Calculated properties

Crystal, Symmetry, System, Method, Remark, Calculated E_gap [eV]
Sr2Zn3As2O2, I4/mmm, "(100) surface plane, 4.1 Å film", DFT-HSE06, -, 1.25
ScHfIrCu, F-43m, "(110) surface plane, 9.1 Å film", r2SCAN+D3(BJ), -, 0.00
Mo3Ag, Cmmm, -, TASK, -, 0.00
PtAl3, Pnma, "(110) surface plane, 7.6 Å film", DFT-PBEsol, -, 0.00
RhPtNiGa, F-43m, -, DFT-HSE06, -, 0.00
AcLa2O4Br, P4/mmm, -, DFT-HSE06, -, 3.92
Mg2Rh, I4/mmm, "(110) surface, 8.9 Å film", rVV10, -, 0.00
CuAuAgIn2, P3m1, -, BLYP, -, 0.00
LiNbIrAl, F-43m, -, DFT-PBEsol, doubtful: the gap is so narrow that the bands may be crossed or inverted, 0.02
Ta6PdPt, Pm-3, -, vdW-DF-cx, -, 0.00
ordered Ba0.75Sr0.25Se0.25Te0.75, Amm2, -, HSEsol, -, 2.29
LaGa3Al, I4mm, -, DFT-HSE06, -, 0.00
Y2Ge3N4O3, P-42_1m, "(100) surface plane, 7.8 Å film", DFT-HSE06, -, 2.02
AgCuAl2Te4, I-42m, "(100) surface plane, 6.1 Å film", HSEsol, -, 1.40
ScRhCuAl, F-43m, "(110) surface plane, 10.9 Å film", DFT-HSE06, -, 0.00
Mg4VO5, I4/m, "(001) surface plane, 4.2 Å film", DFT-HSE06, not the ground state, 1.46
K2Sn3Te5, C2/m, "(100) surface plane, 13.6 Å film", DFT-r2SCAN, -, 0.39
Ta6Cr5Mn, Immm, "(001) surface plane, 13.0 Å film", DFT-r2SCAN, -, 0.00
hexagonal ZrO, P-62m, "(10-11) surface, 5.2 Å film", DFT-HSE06, -, 0.00
Si3C, P-6m2, "(11-20) surface plane, 8.5 Å film", N12, doubtful: the gap is so narrow that the bands may be crossed or inverted, 0.13
Zr5SeO7, R3m, -, DFT-r2SCAN, -, 0.00
Sc2Hf3Zr3N8, Fmmm, -, LAK, -, 0.00
CaYPt2, P4/mmm, "(110) surface plane, 7.3 Å film", DFT-HSE06, -, 0.00
CdSn2O2Br2, C2/m, "two-dimensional crystal, 2 layers", DFT-HSE06, -, 2.97